Calculated properties

## SrAcAgSe3 (space group P21/m, #11)
r²SCAN+rVV10 results
average Bader volume per Ag atom: 20.4 Å^3
average Bader volume per Sr atom: 20.1 Å^3
average Bader volume per Ac atom: 25.3 Å^3
average Bader volume per Se atom: 37.0 Å^3

## Hf3Co8Pd (space group R3m)
r²SCAN results
average Bader volume per Hf atom: 13.2 Å^3
average Bader volume per Co atom: 12.9 Å^3
average Bader volume per Pd atom: 17.4 Å^3

## Mg2SbN (space group R-3m, #166)
r²SCAN results
average Bader volume per Mg atom: 5.6 Å^3
average Bader volume per Sb atom: 34.8 Å^3
average Bader volume per N atom: 20.7 Å^3

## ε-indium monoselenide
r²SCAN+rVV10 results
average Bader volume per In atom: 24.6 Å^3
average Bader volume per Se atom: 34.3 Å^3

## Ti4TaNb2 (space group P-1, #2)
r²SCAN results
average Bader volume per Ti atom: 14.2 Å^3
average Bader volume per Ta atom: 23.6 Å^3
average Bader volume per Nb atom: 21.1 Å^3

## ScPSe2S2 (space group P-1, #2)
r²SCAN+rVV10 results
average Bader volume per Sc atom: 10.8 Å^3
average Bader volume per P atom: 12.0 Å^3
average Bader volume per Se atom: 29.8 Å^3
average Bader volume per S atom: 30.0 Å^3

## C2H10CeCl3O3 (space group P-1)
r²SCAN+rVV10 results
average Bader volume per Ce atom: 18.4 Å^3
average Bader volume per H atom: 4.6 Å^3
average Bader volume per C atom: 9.1 Å^3
average Bader volume per O atom: 15.8 Å^3
average Bader volume per Cl atom: 30.1 Å^3

## CsTlAgCl4 (space group Cmcm, #63)
r²SCAN+rVV10 results
average Bader volume per Cs atom: 35.9 Å^3
average Bader volume per Tl atom: 33.5 Å^3
average Bader volume per Ag atom: 15.4 Å^3
average Bader volume per Cl atom: 29.7 Å^3

## TaVRu (space group I4mm)
r²SCAN results
average Bader volume per Ta atom: 15.4 Å^3
average Bader volume per V atom: 10.8 Å^3
average Bader volume per Ru atom: 18.5 Å^3

## SrIrPtGa2 (space group P4/nmm, #129)
r²SCAN results
average Bader volume per Sr atom: 17.5 Å^3
average Bader volume per Ir atom: 23.1 Å^3
average Bader volume per Pt atom: 27.5 Å^3
average Bader volume per Ga atom: 14.4 Å^3

## Rb2Si2S5 (space group C2/c, #15)
r²SCAN+rVV10 results
average Bader volume per Rb atom: 28.2 Å^3
average Bader volume per Si atom: 5.7 Å^3
average Bader volume per S atom: 35.6 Å^3

## KSb (space group P21/c, #14)
r²SCAN+rVV10 results
average Bader volume per K atom: 24.1 Å^3
average Bader volume per Sb atom: 50.8 Å^3

## ErTi2Ga4 (space group I4/mmm, #139)
r²SCAN results
average Bader volume per Er atom: 16.3 Å^3
average Bader volume per Ti atom: 12.3 Å^3
average Bader volume per Ga atom: 20.3 Å^3

## Ca4Cu (space group C2/m)
r²SCAN results
average Bader volume per Ca atom: 28.8 Å^3
average Bader volume per Cu atom: 53.6 Å^3

## Na4ZnBr6 (space group Cc, #9)
r²SCAN+rVV10 results
average Bader volume per Na atom: 10.5 Å^3
average Bader volume per Zn atom: 13.6 Å^3
average Bader volume per Br atom: 45.3 Å^3

## KZnP (space group P63/mmc, #194)
r²SCAN results
average Bader volume per K atom: 21.4 Å^3
average Bader volume per Zn atom: 18.5 Å^3
average Bader volume per P atom: 32.5 Å^3

## Y2CoGa3 (space group Cm, #8)
r²SCAN results
average Bader volume per Y atom: 16.1 Å^3
average Bader volume per Co atom: 18.7 Å^3
average Bader volume per Ga atom: 22.0 Å^3

## C4H4N4Cl2 (space group P21/c, #14)
r²SCAN+rVV10 results
average Bader volume per C atom: 6.6 Å^3
average Bader volume per H atom: 3.2 Å^3
average Bader volume per N atom: 15.8 Å^3
average Bader volume per Cl atom: 28.0 Å^3

## CsRbBi2O4 (space group C2, #5)
r²SCAN results
average Bader volume per Cs atom: 34.5 Å^3
average Bader volume per Rb atom: 27.3 Å^3
average Bader volume per Bi atom: 26.7 Å^3
average Bader volume per O atom: 17.4 Å^3

## Au3Bi2Sb (space group Cmcm)
r²SCAN+rVV10 results
average Bader volume per Au atom: 23.0 Å^3
average Bader volume per Bi atom: 26.8 Å^3
average Bader volume per Sb atom: 24.4 Å^3

## CaHfGe2O7 (space group C2, #5)
r²SCAN results
average Bader volume per Ca atom: 12.3 Å^3
average Bader volume per Hf atom: 10.2 Å^3
average Bader volume per Ge atom: 7.7 Å^3
average Bader volume per O atom: 15.5 Å^3

## Ca2PtInO6 (space group P21/c, #14)
r²SCAN results
average Bader volume per Ca atom: 11.4 Å^3
average Bader volume per Pt atom: 11.7 Å^3
average Bader volume per In atom: 11.3 Å^3
average Bader volume per O atom: 12.8 Å^3

## V3Rh3Pt2 (space group Immm, #71)
r²SCAN results
average Bader volume per V atom: 9.7 Å^3
average Bader volume per Rh atom: 16.2 Å^3
average Bader volume per Pt atom: 16.7 Å^3

## Ti2CoZn2 (space group I4/mmm, #139)
r²SCAN results
average Bader volume per Ti atom: 11.1 Å^3
average Bader volume per Co atom: 17.0 Å^3
average Bader volume per Zn atom: 16.2 Å^3